Computed values

We ran DFT-HSE06 on hafnium titanium carbide (HfTi2C2) (No. 156) and found that its D(E) averaged from about 0.2 eV below to about 0.2 eV above E_F is 0.224 states/eV per atom.